DFT-r2SCAN run on Y3O4Br (Cmcm), at 600 K finished: a-axis phonon thermal conductivity κph = 3.9 W m-1 K-1, phonon thermal conductivity along b = 2.2 W m-1 K-1, c-axis lattice thermal conductivity = 3.3 W m-1 K-1
DFT-r2SCAN run on double perovskite NbGaCa2O6, at 600 K finished: κph = 3.2 W m-1 K-1, isotopically pure κph = 3.2 W m-1 K-1, phonon thermal conductivity κph in grains of size 100 nm = 2.9 W m-1 K-1, thermal diffusivity of the lattice = 0.96 mm²/s, constant-volume heat capacity = 3.37 MJ/(m³ K), heat-capacity-weighted relative anharmonic linewidth (% of phonon frequency) = 5.4
r2SCAN+rVV10 run on Ba2FeSbS5 (Pnma), at 600 K finished: κph = 0.84 W m-1 K-1, isotopically pure κph = 0.85 W m-1 K-1, phonon thermal conductivity κph in grains of size 100 nm = 0.70 W m-1 K-1, thermal diffusivity of the lattice = 0.55 mm²/s, constant-volume heat capacity = 1.53 MJ/(m³ K), heat-capacity-weighted relative anharmonic linewidth (% of phonon frequency) = 5.8
DFT-r2SCAN run on Si2BP (#122), at 300 K finished: a-axis phonon thermal conductivity κph = 160 W m-1 K-1, phonon thermal conductivity along b = 160 W m-1 K-1, c-axis lattice thermal conductivity = 160 W m-1 K-1